Computed values

Calculations on the (110) cubic AuCuSi surface (No. 216) (film thickness 10.1 Å) with r2SCAN yield a γ_surf of 0.97 J/m2.
With EAM (force field), we obtain for the (001) surface of FeCo6Ni2 (Immm) (10.5 Å film) a γ_surf of 1.99 J/m2.
With HSE06, we obtain for the (112̄0) rhombohedral RuRh₂Pd surface (No. 166) (film thickness 6.7 Å) (remark: doubtful: it includes the strain energy of another functional's geometry) a γ_surf of 2.39 J/m2.
With r2SCAN+SOC, we obtain for the (112̄0) rhombohedral SrTiF₆ surface (No. 166) (film thickness 10.7 Å) (remark: doubtful: it includes the strain energy of another functional's geometry) a γ_surf of 0.23 J/m2.